Formula, Theory, Remark, E_form (neutral) relative to body-centered cubic Mo and W [eV]
Mo substituting for W in an isolated 2H-WSe2 monolayer biaxially stretched by 2%, DFT-HSE06, not checked against measurements, -0.38